[r2SCAN-D4/SMD//B3LYP-D4] aqueous cleavage of the Si-O bond of Si(CH=CH2)(OH)2-OSiH3 (a cluster model of a low-k film or a silane's monolayer) by water (helped by H3PO4), plus 3 explicit H2O, etchant conc. 1 M, proceeding associatively (remark: this method missed its lab check; the change with temperature is unreliable): log10 of the Eyring rate per bond in s⁻¹ (80 °C, 1 mol/L of etchant) = 0.3, log10 of the Eyring rate per bond in s⁻¹ (160 °C, 1 mol/L of etchant) = 0.4
[harmonic transition-state theory on rev-vdW-DF2] SiBr2I2_ad → SiBrI2_ad + Br_ad on TiSi2(021) (C49 phase, Si termination, axes b > c > a) (remark: this method missed its lab check on barriers; the surface itself rearranges; an adsorbate has partly split; the path may rise further; only an estimate, as no saddle converged): log10 of the backward rate constant in s⁻¹ (300 °C, per site at unit coverages) = -2.4
[r2SCAN-D4//ωB97X-D3(BJ)] gaseous VCl4, name: vanadium tetrachloride (remark: not checked against measurements): vertical ionization energy = 8.86 eV, adiabatic ionization energy = 8.80 eV, vertical electron affinity = 3.09 eV, adiabatic electron affinity = 3.58 eV, anion vertical detachment energy = 3.89 eV
[HSE06 (relaxed in HSE06)] F_O defect in amorphous InGaZnO4 with a low mass density of 5.53 g cm⁻³, on the oxygen site formerly bound to zinc at 1.82 Å, gallium at 1.90 Å and indium at 2.21 and 2.49 Å (remark: a learned potential made the glass; not checked against measurements; one site in one model; includes a lasting rearrangement of the glass): transition level below conduction band (+1/-1) = -0.38 eV
[harmonic transition-state theory on optB88-vdW//rev-vdW-DF2] SiH2I2* ⟶ SiH2I* + I* at the Si-terminated (011) facet of IrSi (lattice constants b < a < c) (remark: the same calculation in rev-vdW-DF2 missed its lab check on barriers; it probably has a faster way to split; the saddle is mainly another motion than the bond's breaking; further bonds break past the saddle): log10 of the forward rate constant in s⁻¹ (200 °C) = 9.9, log10 of the forward rate constant in s⁻¹ (300 °C) = 10.3, log10 of the forward rate constant in s⁻¹ (400 °C) = 10.6, log10 of the backward rate constant in s⁻¹ (300 °C, per site at unit coverages) = -4.5, log10 of the reaction probability per collision from the gas (300 °C) = -0.2
[binary-encounter-Bethe (BEB) theory on Hartree-Fock orbitals with an ωB97M-V threshold] gaseous FeCpCl(CO), name: carbonylchloro(cyclopentadienyl)iron (remark: not checked against measurements; Hartree-Fock's electronic state may differ from DFT's; a ground state's spin is unsure): total electron-impact ionization cross section at 8 eV = 0.00666 Å², total electron-impact ionization cross section at 10 eV = 0.259 Å², total electron-impact ionization cross section at 12 eV = 1.09 Å², total electron-impact ionization cross section at 15 eV = 2.83 Å², total electron-impact ionization cross section at 20 eV = 6.23 Å², total electron-impact ionization cross section at 30 eV = 11.8 Å²
[r2SCAN on HSE06 geometries] Si2N2O (space group Cmc21), B on Si's site next to interstitial H, charge +1, spin 1/2, about C1 symmetry, nucleus: N with 1 B at 1.64 Å and 2 Si at 1.80 to 1.82 Å, with the most spin (remark: in a test radical the isotropic part was over 25% off the all-electron value): isotropic ¹⁴N hyperfine coupling a = 43.7 MHz, axial ¹⁴N hyperfine coupling b (A∥ = a + 2b) = 32.4 MHz
[a collision-limit estimate on PBE0-D3(BJ)] the gas-phase reaction TiCl3(NMe2) → TiCl2(NMe2) + Cl (remark: not checked against measurements): log10 of an upper bound on the high-pressure rate constant in s⁻¹ (200 °C) = -26.8, log10 of an upper bound on the high-pressure rate constant in s⁻¹ (300 °C) = -19.2, log10 of an upper bound on the high-pressure rate constant in s⁻¹ (400 °C) = -13.9